Simulation summary

| compound | case | theory | remark | 0 K dissociation energy [eV] |
|---|---|---|---|---|
| bond cleavage in gaseous GaFI⁻ yielding GaI⁻ and a neutral F atom | - | ωB97M-V//ωB97X-D3(BJ) | not checked against measurements | 5.86 |
| bond cleavage in gaseous MoH2Cl2⁻ yielding MoHCl2⁻ and a neutral H atom | - | ωB97M-V//ωB97X-D3(BJ) | not checked against measurements | 2.49 |
| removal of a neutral H2O fragment from BCl(OH2)⁺ in vacuum to leave BCl⁺ | - | ωB97M-V//ωB97X-D3(BJ) | not checked against measurements | 2.65 |
| the gas-phase dissociation SiBr2I2⁻ → SiBr2I⁻ + I | - | ωB97M-V//ωB97X-D3(BJ) | not checked against measurements | 1.26 |
| the gas-phase dissociation SiBr(OMe)3⁺ → SiBr(OMe)2 + OCH3⁺ (rearranged) | - | ωB97M-V//ωB97X-D3(BJ) | not checked against measurements | 2.55 |
| the gas-phase dissociation TiF3(NMe2)⁺ → TiF3 + NMe2⁺ | - | ωB97M-V//ωB97X-D3(BJ) | not checked against measurements; a ground state's spin is unsure; the ion is taken intact, though it has a lower isomer | 3.05 |
| unimolecular decomposition of the isolated CF3CH2OH cation to CF3CH2 + OH⁺ | parent molecule: 2,2,2-trifluoroethanol | ωB97M-V//ωB97X-D3(BJ) | not checked against measurements | 6.06 |
| gas-phase dissociation YCl3(NHMe2)⁺ (in loosely held pieces) → YCl3 + HNMe2⁺ | - | ωB97M-V//ωB97X-D3(BJ) | not checked against measurements | 0.57 |
| dissociation of rearranged RuH2(CO)2⁺ into RuH(CO)2⁺ and H in the gas phase | - | ωB97M-V//ωB97X-D3(BJ) | not checked against measurements | 2.29 |
| gas-phase reaction Pt(PF3)4⁻ → Pt(PF3)3⁻ + PF3 | - | ωB97M-V//ωB97X-D3(BJ) | not checked against measurements | 0.21 |
| gas-phase dissociation B(vinyl)Cl2⁺ → B(vinyl)Cl⁺ + Cl | - | ωB97M-V//ωB97X-D3(BJ) | not checked against measurements | 1.70 |
| bond cleavage in gaseous RuOF4⁻ yielding RuOF3⁻ and a neutral F atom | - | ωB97M-V//ωB97X-D3(BJ) | not checked against measurements; unsure, as CCSD(T) disagrees; a ground state's spin is unsure | 3.58 |